Simulation summary

formula & space group & case & experiment & functional & theoretical E_gap [eV] \\
\hline
BiGeNaTe3 & #156 & +2% uniaxial strain along [0001], other dimensions held & - & SCAN & 1.1 \\
Mo2Si & P-31m & +1.5% biaxial strain in the (0001) plane, other dimensions held & - & DFT (PBEsol) & 0.0 \\
Cr3PtN & P-4m2 & - & - & optB88-vdW & 0.0 \\
TaCoTe5 & Cmcm & - & - & HSE03 & 0.0 \\
K2Sn4SeS7 & P1 & +1% biaxial strain in the (010) plane & - & HSE06 hybrid DFT & 2.6 \\
BaCaGeS4 & #11 & -2% uniaxial strain along [100] & - & DFT (PBEsol) & 2.3 \\
C10H14O4Pt & #2 & - & - & rVV10 & 2.2 \\
Al6Sr & #123 & on the lattice of SrGa6 & - & HSE06 hybrid DFT & 0.0 \\
α-zinc pyrovanadate & - & at 3 GPa & - & r2SCAN meta-GGA & 2.6 \\
As4GaIn5P2 & #99 & - & - & HSE06 hybrid DFT & 0.0 \\
AgAuTa3 & #42 & I4mm order & - & DFT (PBEsol) & 0.0 \\
C5Mo2WZr2 & #160 & on the lattice of WTi2Mo2C5 & - & GAM & 0.0 \\
SiCl3At & Pmn21 & - & - & mTASK & 5.7 \\
AuPTe & #8 & -1.2% uniaxial strain along [010] & - & MGGAC & 0.0 \\
C22H10Cl4N2 & #2 & at 1.5 GPa & - & GW (G0W0 from r²SCAN) & 3.1 \\
CaCoS6Sr2 & #14 & spins alternating (001) planes & - & HSEsol & 0.2 \\
C8H8N2O2 & #15 & at 3 GPa & - & rVV10 & 2.2 \\
trimanganese silicide & #223 & at 4 GPa & Mn3Si (Fm-3m) at ambient pressure: band gap = 0 eV (metallic, no gap) & OFR2 & 0.0 \\
C4H12I4N2 & #2 & at 3 GPa & - & HSE06+D3 & 2.6 \\
C2MnY & #63 & spins parallel & - & r2SCAN meta-GGA & 0.0 \\
Br6K2ScTl & #146 & on the lattice of K2ScTlCl6 & - & HSE06 hybrid DFT & 3.9 \\
Al5Co4Mo & #123 & -2.4% biaxial strain in the (001) plane & - & HSE03 & 0.0 \\
CoRu5 & #65 & - & - & r2SCAN meta-GGA & 0.0 \\
Zr2TiS3Se3 & R3 & +1% uniaxial strain along [11-20], other dimensions held & - & HSE06+D3 & 1.0 \\